Task: estimate the r2SCAN+rVV10 result for an orthorhombic Ca2Al2O5(010)/orthorhombic FeAs2(010) junction.
Answer: work of separation 1.09 J/m², shortest distance across 2.12 Å and interface dipole -0.294 eV

Q: What does r2SCAN+rVV10 give for a tetragonal Ti4O5(001)/tetragonal LaCuOS(001) junction (remark: this method failed a lab check: work of separation)?
A: The work of separation is 1.43 J/m².

Q: What does r2SCAN+rVV10 give for a cubic LuPd(100)/rhombohedral LaCuO2(11-20) junction (remark: this method failed a lab check: work of separation)?
A: The work of separation is 2.41 J/m².

Task: estimate the r2SCAN+rVV10 result for a rhombohedral RbSmSe2(10-14)/rhombohedral Al2O3(0001) junction.
Answer: work of separation 1.17 J/m², shortest distance across 2.40 Å and interface dipole -0.0877 eV